DFT results

orthorhombic TiMo3 [#65], (100)-oriented surface, 9.4 Å thick layer
functional: GGA-PBEsol
DOS within ~0.2 eV of EF: 1.274 states/eV per atom

AgCuAl [P21/m], (010) surface, 6.6 Å film
functional: GGA-PBEsol
remark: doubtful
DOS within ~0.2 eV of EF: 0.396 states/eV per atom

tetragonal Ti2InGa [#123], (110)-oriented surface, 6.1 Å thick layer
functional: r²SCAN-L
DOS within ~0.2 eV of EF: 1.260 states/eV per atom

TiTa2Nb2 [C2/m]
functional: HISS
DOS within ~0.2 eV of EF: 1.068 states/eV per atom

Sr2LaAg6, (10-10) film, thickness ≈ 14 Å, indexed as {11-20} in the underlying hexagonal cell, Cd substituted for the outermost Ag
functional: r²SCAN
DOS within ~0.2 eV of EF: 0.633 states/eV per atom

La2IrPd [Amm2], (010) surface, 3.9 Å film
functional: r²SCAN
DOS within ~0.2 eV of EF: 0.781 states/eV per atom

LaPtPdIn [P63mc]
functional: HSE
DOS within ~0.2 eV of EF: 0.442 states/eV per atom

rhombohedral Ni3Se2, (10-10)-oriented surface, 10.3 Å thick layer
functional: HSEsol
DOS within ~0.2 eV of EF: 0.289 states/eV per atom